How well do first-principles methods describe CeCo12B6 (R-3m)?

Lattice constant c
- calculated, DFT-PBEsol: 7.295 Å
- measured: 7.426 Å (SrNi12B6 type, 298 K)
- measured: 7.433 Å (SrNi12B6 type, 298 K)